[PBEsol ΔSCF on r2SCAN+rVV10 geometries] hydroxylated (0001) slab of wurtzite ZnO (bridging OH: 5.6 nm⁻²), surface Zn atom (bonded to 3 O, and to O of the adsorbate; 1.2 Å below the adsorbate-free surface's top heavy atom) beside the adsorbed product of the step O-Sn(NMe2)3* + H2O → O-Sn(NMe2)2(OH)* + HNMe2 (earlier: Sn(NMe2)4 binds at O-H and loses NMe2 as HNMe2), adsorbed at a surface density of 0.92 × 10¹⁴ per cm² (remark: its lab check passed, but had no case like this; the slab has an unscreened polarization field; the slab's own field lowers the top's lines by roughly 0.2 eV against the substrate's; its calibration, in a metal, may not carry over; the product may have lower forms): BE(Zn 2p3/2) relative to E_vac of the surface prior to adsorption (single-line experimental calibration) = 1024.10 eV
[DD-PBE0 on HSE06 geometries] α-quartz SiO2, mercury-for-silicon substitution (Hg_Si), charge +1, spin 3/2, about C1 symmetry, nucleus: Si with 4 O at 1.59 to 1.67 Å, 1.67 Å from the atom with the most spin (remark: a lower, rearranged state exists; the ground state is unsure; the isotropic part lacks core polarization): isotropic part of the ²⁹Si hyperfine tensor = 13.6 MHz, anisotropic part b of the silicon-29 hyperfine interaction (where A∥ = a + 2b) = -0.30 MHz
[LC-ωPBE-D3(BJ)/SMD//B3LYP-D4] hydrolytic cleavage of the indium–nitrogen bond of the InN model compound In(NH2)2(NH3)-NHIn(NH2)2(NH3) by H2O in an aqueous medium, +3 explicit H2O, pure H2O, hydrolysis (remark: this method missed its lab check; includes the metal's uptake of water; the metal may hold too few waters; forms with a further bridge, which can be much lower, were left out): G(reactant complex) − G(separated reactants) at 25 °C = -199.1 kJ/mol, free energy barrier to In–N bond breaking measured from the isolated reactants at 25 °C = -155.5 kJ/mol, free energy of the product complex with respect to the isolated reactants at 25 °C = -173.7 kJ/mol
[PBEsol on HSE06 geometries] amorphous HfO2/amorphous In3GaZn2O8 heterostructure, interstitial O (charge 0; 0.4 Å into the amorphous In3GaZn2O8 from the interface; nearest its centre are O at 0.0 Å, O at 1.5 Å and Zn at 2.1 Å) in a stack (remark: atoms' shifts narrowly missed their lab check; one small model of the interface): O 1s ΔBE due to the defect (initial state, single atom, r = 1.5 Å from the defect centre) = 2.05 eV, initial-state Zn 2p BE shift due to the defect for the atom with the lower of 2 distinct values 2.1 Å from its center = -0.33 eV, initial-state Zn 2p BE shift due to the defect for the atom with the higher of 2 distinct values 2.1 Å from its center = 0.14 eV, Hf 4f ΔBE due to the defect (initial state, single atom, r = 2.2 Å from the defect centre) = 0.05 eV, O 1s ΔBE due to the defect (initial state, single atom, r = 2.6 Å from the defect centre) = -0.02 eV, defect-induced O 1s core-level binding energy shift (initial-state approximation, single atom at 2.8 Å from the defect centre, 3rd highest in value of 3 groups there) = -0.19 eV
[r2SCAN+rVV10] a bilayer of GaSe-type GaInS2 (S-Ga-In-S from the bottom) on SnS2 in AbC BccB stacking, sites lettered from the bottom, anions in capitals, strained to a common lattice (remark: not checked against measurements): energy relative to AbC AbbA stacking = -1.66 meV per unit cell, vdW gap d_vdW (atomic plane to atomic plane) = 3.107 angstrom, electrostatic potential offset between vacuum plateaus (top minus bottom) = -393.9 mV, interlayer C-mode frequency (rigid-layer approximation) = 17.1 cm⁻¹, wavenumber of the rigid-layer breathing mode = 31.0 cm⁻¹, electron transfer from the bottom layer to the top layer = -1.68 ×10¹² cm⁻²
[harmonic transition-state theory on r2SCAN+rVV10//rev-vdW-DF2] reaction Cu(hfac)2* → Cu(hfac)* + hfac* on Al/Cu-terminated η2-CuAl(001) (axes b < c < a), hfac: hexafluoroacetylacetonate (remark: the same calculation in rev-vdW-DF2 missed its lab check on barriers; it probably has a faster way to split; an earlier saddle may be higher): log10 of the forward rate constant in s⁻¹ at 200 °C = 7.2, log10 of the forward rate constant in s⁻¹ at 300 °C = 8.2, log10 of the forward rate constant in s⁻¹ at 400 °C = 8.9, log10 of the reverse reaction rate per site in s⁻¹ at unit coverages and 300 °C = -3.1, common logarithm of the reaction probability per molecule striking the surface from the gas at 300 °C = 0.0
[hybrid DFT (HSE06)] interstitial H near the interfaces of HfO2 on an interfacial SiO2 layer on Si(001), within the amorphous SiO2 layer, 1.4 Å from its boundary with the upper (001) face of Si (interface 1), q = +1: bound to 2 Si, q = -1: bound to 1 Si (remark: one site in one model; shallow levels aren't counted; its rebonding leaves an atom further out short of a bond; its depth differs with its charge): equilibrium charge state at E_F = E_VBM of Si = 1 e, thermodynamically stable charge state for E_F at the Si CBM = -1 e
[hybrid DFT (HSE06)] rutile GeO2, osmium-for-germanium substitution (Os_Ge), charge +1, spin 3/2, about D2h symmetry, nucleus: Ge with 6 O at 1.84 to 1.91 Å, 2.94 Å from the atom with the most spin, mean of 2 alike (remark: the ground state is unsure; the isotropic part lacks core polarization): ⁷³Ge hyperfine principal value A_1 (ordered by increasing magnitude) = -10.4 MHz, intermediate-magnitude principal value of the ⁷³Ge hyperfine tensor = -10.4 MHz, ⁷³Ge A-tensor eigenvalue of largest magnitude = -11.6 MHz
[r2SCAN-D4//ωB97X-D3(BJ)] gaseous Cu(acac)(py), name: (acetylacetonato)(pyridine)copper (remark: not checked against measurements; the double hybrid and the other functionals disagree): first vertical ionization energy = 6.39 eV, IE_ad = 6.03 eV
[r2SCAN ΔSCF on r2SCAN+rVV10 geometries] bare Si0.5Ge0.5(100), with buckled dimers (p(2×2)), C atom (bonded to 3 H and N; one of 8 alike) of intact adsorbed Hf(NMe2)4, coverage 0.82 per nm² (remark: its lab check passed, but had no case like this; one random arrangement of the alloy; a bond of the surface opens): BE(C 1s) relative to E_vac of the surface prior to adsorption (single-line experimental calibration) = 290.90 eV
[r2SCAN+rVV10//rev-vdW-DF2] the reaction IrF6* → IrF5* + F* on Al/Ir-terminated IrAl(110) precovered with 6.8 CH3 per nm², 1.02 nm² cell (remark: the same calculation in rev-vdW-DF2 missed its lab check on clean surfaces' barriers; the saddle has no imaginary mode on a rigid slab; any barrier to entering the layer is left out): energy of the activated complex relative to the reactant in the gas phase = -4.24 eV
[harmonic transition-state theory on rev-vdW-DF2] IrCl3* dissociation to IrCl2* + Cl* on CH3/Ir(111) with 7.8 CH3 species/nm², periodic surface cell of 1.03 square nanometres (remark: this method missed its lab check on clean surfaces' barriers; may be too fast, as any rise to the separated fragments isn't counted): log10 of the forward rate constant in s⁻¹ at 200 °C = 5.6, log10 of the forward rate constant in s⁻¹ at 300 °C = 6.9, log10 of the forward rate constant in s⁻¹ at 400 °C = 7.8, log10 of the probability of reaction per impinging gas molecule at 300 °C, provided the layer does not block it = 0.0
[DFT (r2SCAN)] amorphous In-Ga oxide (In:Ga = 1:5), H on metal at an O vacancy holding two H (charge 0) (remark: such values missed their lab check, which had only other elements; a learned potential made the glass; some sites include a lasting rearrangement of the glass): mean absolute value of C_Q(H-2) over the 4 sites bonded to 1 In plus 1 Ga = 0.064 MHz
[B3LYP-D4/C-PCM] MoO2(OH)–NHMoO2OH molecule in water, before reaction begins at the bond denoted by the dash: Mo–N distance to the leaving group = 1.949 angstrom
[DFT (r2SCAN)] C replacing O, plus added H, near the interface of an amorphous HfO2 layer on amorphous In2O3, z = 2.3 Å into amorphous In2O3, with z = 0 at interface 1 (remark: one site in one model; one charge is only metastable; a nearby site is lower; a lower state of another sort isn't counted; includes a wider rearrangement of the stack; an unsure charge correction; the same calculation in HSE06 missed its lab check): ε(+5/+4) − E_VBM, a-In2O3 = 3.51 eV
[r2SCAN ΔSCF on r2SCAN+rVV10 geometries] Ge(100)-(2×1), with one H on each dimer atom, surface Ge atom (bonded to 3 Ge, and to Si of the adsorbate; level with the adsorbate-free surface's top heavy atom) beside the adsorbed product of the step Ge-H* + Si2Cl6 → Ge-Si(SiCl3)Cl2* + HCl (SiCl3 = trichlorosilyl), coverage 0.78 per nm² (remark: its lab check passed, but had no case like this; a 3p hole stands in for the 3d one; the product may have lower forms): BE(Ge 3d5/2) relative to E_vac of the surface prior to adsorption (single-line experimental calibration) = 33.73 eV, E_B(Ge 3d5/2) − E_B(substrate Ge 3d5/2) = 0.08 eV, initial-state contribution to the Ge 3d5/2 core-level shift relative to the substrate peak = 0.02 eV, relaxation contribution to the Ge 3d5/2 chemical shift with respect to the substrate peak = 0.06 eV
[PBEsol + defect scattering theory] RuAl (Pm-3m), F at a vacancy of Ru near Ru on Al's site (remark: not checked against measurements; it's magnetic in only some functionals): residual resistivity increase per at.% of defects, dilute limit = 14.6 μΩ cm per at.%
[LAK with a full core hole on r2SCAN geometries] In-Ga-Zn oxide (amorphous, 2:1:1 metal atomic ratio), O atom (neighbours Ga at 1.86 Å (which has 4 O), Ga at 1.98 Å (5 O), In at 2.19 Å (6 O)), quenched structure 6, no defects, broadening of 1 eV, energy axis shifted so the ZnO peak matches experiment (remark: such values missed their lab check; a learned potential made the glass): O K-edge XANES onset energy at σ = 0.25 Mb = 532.22 eV, absorption-weighted mean photon energy ⟨E⟩ at the O K edge from 528 to 548 eV = 538.50 eV, O K-edge XAS peak position (1st of 3 peaks) = 533.8 eV, E_peak (O K-edge XAS, 2nd of 3 peaks) = 540.0 eV, O K-edge XANES peak position (peak 3 of 3) = 546.6 eV
[HSE06-D3(BJ)//r2SCAN+rVV10] bare monoclinic WO3(001), reaction N2H4 → NHNH2* + H* (dissociative adsorption), 1.08 nm² cell (remark: not checked against measurements; its electronic state is in doubt): adsorption energy before reaction, E(adsorbed) − E(separated) = -1.48 eV
[LAK on r2SCAN geometries] In-Ga-Zn oxide (amorphous, 1:4:1 metal atomic ratio), O atom (bonded to 3 Ga; 3.43 Å from the defect) at an O vacancy (charge 0; the missing O was bonded to 2 Ga and 1 Zn; nearest metals Ga at 1.5 Å, Ga at 1.6 Å, Zn at 2.7 Å, Ga at 3.0 Å and Ga at 3.5 Å) (remark: such values missed their lab check; a learned potential made the glass): ¹⁷O QCC (C_Q) = 5.76 MHz
[DFT (r2SCAN)] hexagonal BN, complex of an oxygen-for-nitrogen substitution and an interstitial hydrogen atom (O_N–H_i), at the measured lattice, charge 0, Cs symmetry, local vibrational mode: the only one, mainly a stretch of B-H: wave number within the harmonic approximation = 2649 cm⁻¹, harmonic wavenumber with deuterium substituted for the hydrogen atom of the defect = 1942 cm⁻¹, mode frequency in the harmonic approximation with boron-10 substituted for one boron-11 atom 1.19 Å from the defect's hydrogen = 2658 cm⁻¹
[ωB97X-D3(BJ)] gaseous MgCpCl, name: chloro(cyclopentadienyl)magnesium: magnesium–carbon distance (centre to ligand) = 2.290 angstrom, Mg–Cl separation = 2.188 angstrom, Cl–Mg–Ct angle (Ct = cyclopentadienyl centroid) = 180 °
[transition-state theory on HSE06-D3(BJ)//r2SCAN+rVV10] 2×1 reconstruction of the clean Ge(001) surface, reaction SiH2Cl2(g) → SiHCl2* + H* (dissociative adsorption; SiHCl2 goes to the Ge atom and H to the Ga atom) at the two atoms of one dimer (bare Ge and bare Ga), 2.56 nm² simulation cell (remark: r2SCAN+rVV10 missed its lab check on barriers; a lower path may exist): lg(r/s⁻¹) per free surface site, gas → TS, 1 Torr, 300 °C = 0.0, lg(r/s⁻¹) per free surface site, gas → TS, 1 Torr, 400 °C = 0.2, lg(r/s⁻¹) per free surface site, gas → TS, 1 Torr, 500 °C = 0.4, log10 of the surface reaction rate constant in s⁻¹, starting from the adsorbed state, at 300 °C = 4.8, log10 of the surface reaction rate constant in s⁻¹, starting from the adsorbed state, at 400 °C = 5.8, log10 of the surface reaction rate constant in s⁻¹, starting from the adsorbed state, at 500 °C = 6.6
[r2SCAN+rVV10] vacuum-separated HfO2 (010) slab containing 5 cation layers and constructed from the monoclinic structure (space group P21/c), clean surface (remark: not checked against measurements): longitudinal surface stress along the 5.09 Å edge of the surface cell (negative if compressive) = 0.38 N/m, diagonal component of the surface stress tensor perpendicular to the 5.09 Å lattice vector (tension taken as positive) = 5.28 N/m, magnitude of the shear component of the surface stress along the 5.09 Å axis = 0.26 N/m
[r2SCAN molecular dynamics] monolayer of WSe2, one impact of a neutral 25 eV Xe atom, incident along the normal, on a line that passes 0.51 Å from Se at the top and 1.48 Å from W 1.7 Å below the top, slab at 0 K, depths below the host's highest atom, negative above it (remark: one trajectory, not a mean): substrate kinetic energy E_k at 532.7 fs = 5.57 eV
[DFT (r2SCAN)] Al (Fm-3m), I migration by the interstitial mechanism, at rest I takes a site of Al and pushes that atom out, at the highest saddle for diffusion in three dimensions, I next to 6 Al, host Al displaced off the lattice sites (remark: rough, from a coarse k-mesh): V_rel = 52.0 Å3
[RPBE on r2SCAN+rVV10 geometries] Re/o-ZrO2/Re stack in short circuit ((111)-oriented Pca2_1 film, (0001)-oriented metal), film thickness: 6 cation planes, electrodes: hcp Re strained to the film, interfaces: abrupt, single domain, P reference: cubic fluorite (remark: the same calculation in r2SCAN+rVV10 missed its lab check; includes any change in the interface's bonding): change in electron barrier height on polarisation reversal (pointing away from the electrode minus towards it) = 0.19 eV
[CCSD(T)//ωB97X-D3(BJ)] gas-phase ion-pair formation e⁻ + Ta(NEt)Cl3 → TaCl3⁻ + NEt⁺ (rearranged) + e⁻ (remark: not checked against measurements; a ground state's spin is unsure): minimum energy thermochemically required for the reaction at 0 K = 11.94 eV
[DFT (r2SCAN)] Al7BN8 (Cm), interstitial palladium atom (Pd_i), alloy with an ordered atomic arrangement (remark: this charge state isn't settled): Q_Bader(Pd), q = -1 = -0.35 e
[r2SCAN-D4/SMD//B3LYP-D4] acid hydrolysis of the Si–Cl bond in Si(SiH3)3–Cl (a cluster model of halogen-etched silicon) by H3O⁺ in aqueous solution, 2 additional explicit H₂O, etchant at 1 mol L⁻¹, associative reaction path (remark: this method missed its lab check; rough, as its top isn't a saddle; probably too high, as the hydronium must stay beside the bond): activation free energy at 25 °C (largest rise from the reactants or any earlier minimum) = 82.4 kJ/mol, log10 of the pseudo-first-order Eyring rate constant per bond in s⁻¹ at 25 °C and 1 mol/L etchant = -1.6
[harmonic transition-state theory on rev-vdW-DF2] the reaction TiCl* → Ti* + Cl* on Al-terminated Al3Ti(110) precovered with 10.7 C per nm², 1.4 nm² cell (remark: this method missed its lab check on clean surfaces' barriers; the surface itself rearranges; an adsorbed state may be short-lived; the layer has a lower arrangement that the search missed; may include a further rebuilding of the surface): log10 of the forward rate constant in s⁻¹ at 200 °C = 9.4, log10 of the forward rate constant in s⁻¹ at 300 °C = 9.9, log10 of the forward rate constant in s⁻¹ at 400 °C = 10.3
[DFT (PBEsol)] hydroxylated anatase TiO2(001), with 4.7 terminal OH per nm², band of the bend of OH bonded to Ti (mixed with the torsion of OH bonded to Ti; the highest in wavenumber of 4 such; 2 modes per cell), 1.3 nm² cell (remark: not checked against measurements; the real surface's full reconstruction is left out): surface-normal component of the infrared intensity per cell = 67 km/mol